Calculated properties

Calculations on the (100) face of RhRuSrP$_{2}$ in I-4m2, tetragonal (3.9 Å film) with r2SCAN (remark: doubtful) yield a mean density of states in a window of roughly ±0.2 eV centred on E$_{F}$ of 0.607 states/eV per atom. With PBEsol, we obtain for Y4BS3 in Cmmm a transverse sound velocity v$_{t}$ of the polycrystalline aggregate of 3.631 km/s and a Debye temperature Θ$_{D}$ from the average sound velocity of 440.2 K. With BLYP, we obtain for RuLa$_{2}$NaO$_{6}$ in P2$_{1}$/c, monoclinic (remark: not the ground state) a calculated widest gap in the density of states around E$_{F}$ of 0.472 eV and a calculated E$_{LUMO}$ − E$_{HOMO}$ of 0.472 eV. With AM05, we obtain for substitutional Bi on the S site (site 1 of 4) in RbSbS$_{2}$ in P-1, triclinic (1 in 16) (remark: doubtful) a calculated widest gap in the density of states around E$_{F}$ of 0.850 eV. Calculations on a neutral Ga-site vacancy (site 1 of 2) in Al$_{4}$Ga$_{2}$InN$_{7}$ in R3m, rhombohedral (42-atom cell) with TASK yield a calculated widest gap in the density of states around E$_{F}$ of 1.183 eV and a calculated E$_{LUMO}$ − E$_{HOMO}$ of 0.353 eV. Calculations on Ca4LaSe5 in I4/mmm with PET-OMat-S (machine-learned potential) yield an elastic stiffness constant C$_{44}$ of 24.44 GPa, a Voigt-Reuss-Hill Poisson ratio ν$_{VRH}$ of 0.241, a polycrystalline longitudinal sound velocity of 4.718 km/s, a transverse sound velocity v$_{t}$ of the polycrystalline aggregate of 2.756 km/s and a Debye temperature Θ$_{D}$ from the average sound velocity of 303.2 K. Calculations on a neutral Bi-site vacancy in BiAuSr in P6$_{3}$mc, hexagonal (24-atom cell) with r2SCAN (remark: doubtful: the moment doesn't fit the electron count, so bands are partly filled on this k-mesh) yield a calculated E$_{LUMO}$ − E$_{HOMO}$ of 0.000 eV. Calculations on the (001) face of SnLa in Cmcm, orthorhombic (6.6 Å film) with HSE06 yield a mean density of states in a window of roughly ±0.2 eV centred on E$_{F}$ of 0.977 states/eV per atom. With MS0, we obtain for Al substituting for Mo in a sheet of MoTe2 (25% Al) (remark: doubtful) a vacuum work function of 4.8 eV. With PBEsol, we obtain for a neutral In-on-Ga antisite (site 2 of 3) in Ga$_{3}$In$_{3}$PAs$_{5}$ in Pm, monoclinic (24-atom cell, from the pure elements) a formation energy of 0.3 eV. Calculations on Ag$_{3}$CuBa$_{2}$O$_{4}$ in C2/m, monoclinic with PBEsol yield a threshold energy for strong absorption (10 per micrometer) of 2.311 eV, a reflectance (589 nm) of 25.73 %, an index of refraction at 589 nm of 3.031, an extinction coefficient at 589 nm of 0.272, an index of refraction at 193 nm of 1.611 and an extinction coefficient at 193 nm of 1.321. With r2SCAN, we obtain for CuGaSnSiO6 in R3 a mixing energy relative to CuGaSn$_{2}$O$_{6}$ and CuGaSi$_{2}$O$_{6}$ in the R3 structure of -1.078 meV/atom. Calculations on substitutional Ni on the Ga site in GaMnGe in P4/nmm, tetragonal (1 in 8) with HSE06 yield a mean density of states in a window of roughly ±0.4 eV centred on E$_{F}$ of 0.316 states/eV per atom, a spin polarisation of the electronic states near the Fermi level of -25.18 % and a max. atomic spin moment m$_{s}$ of 3.512 μ_B. With r2SCAN, we obtain for Zn$_{3}$Au$_{2}$ in Fdd2, orthorhombic an E$_{form}$ of -0.2 eV/atom. With PBEsol, we obtain for the (100) face of Ta$_{4}$CS$_{5}$ in C2/m, monoclinic (14.6 Å film) a vacuum work function of 4.2 eV. Calculations on the (11-20) face of Ni$_{5}$Fe$_{2}$ in R-3m, rhombohedral (3.7 Å film) with PBEsol yield a nearest-neighbor distance averaged over all atoms of 2.334 Å, a distance between the top and bottom atomic planes of the slab of 2.351 Å and a minimum nearest-neighbour distance of 2.268 Å.